Calculated properties

Calculations on BiS$_{3}$Sb (space group #9) with DFT (PBEsol) yield a mean distance from the S site to its first shell of neighbours of 2.685 Å.
With HSE12, we obtain for Ti3MoCo2Si2Ge (space group Imm2) (remark: doubtful: it includes the strain energy of another functional's geometry) an energy relative to the Pm order of 2.217 meV/atom.
With MACE-MPA-0 (machine-learned potential), we obtain for CrCu$_{2}$Se$_{4}$Si (space group #31) a lowest optical phonon at the zone centre (negative if imaginary) of 29.48 cm⁻¹.
Calculations on TaCu2 (space group I4/mmm) with DFT (PBEsol) (remark: without LO-TO splitting) yield a top optical phonon of 231 cm-1.